formula & space group & case & method & calculated band gap [eV] & experiment \\
\hline
AlWMoTi & P4mm & - & PBEsol+DMFT & 0.00 & - \\
Ga$_{2}$AgLiTe$_{4}$ & I$\bar{4}$ & - & PBEsol & 1.04 & - \\
Sc$_{6}$AsPS$_{4}$ & C2/m & - & HSE06 & 0.00 & - \\
CdSiF$_{6}$ & R$\bar{3}$ & - & evGW@r2SCAN & 10.60 & - \\
Pt$_{2}$Mo & Immm & biaxially strained by +1.6% in the (100) plane & HISS & 0.00 & - \\
β-WB & Cmcm & - & HISS & 0.00 & band gap = 0 eV (β, orthorhombic Bf CrB-type, metallic, no gap) \\
ordered Cd$_{0.25}$Hg$_{0.75}$S & P$\bar{4}$3m & fixed MgHg$_{3}$S$_{4}$ cell & r2SCAN & 0.26 & - \\
rutile SnO2 & P42/mnm & +1.5% biaxial strain in the (100) plane, other dimensions held & HSE06 & 2.55 & unstrained SnO2 (rutile, P42/mnm): band gap = 3.7 eV (0 K) \\
Mg4Cd2Te3S3 & P1 & - & optB86b-vdW & 1.58 & - \\
ordered Mg$_{0.25}$Cd$_{0.75}$S & P3m1 & - & SCAN+rVV10 & 1.89 & - \\
Ga$_{3}$AgAs$_{2}$Se$_{2}$ & P$\bar{4}$m2 & - & CAM-B3LYP & 3.26 & - \\
Ti$_{3}$NbSi$_{4}$ & Pmm2 & - & HSEsol & 0.00 & - \\
wurtzite MgSe & P63mc & -4.5% biaxial strain in the (10-10) plane, other dimensions held & BLYP & 2.93 & unstrained MgSe (zinc blende, F-43m): band gap = 4.05 eV (300 K) \\
PbRhTiLi & F$\bar{4}$3m & - & mTASK & 1.31 & - \\
In$_{2}$La & Imma & - & HSE03 & 0.00 & - \\
SnMg$_{2}$Cs$_{2}$Te$_{4}$ & C2/m & - & LDA & 1.24 & - \\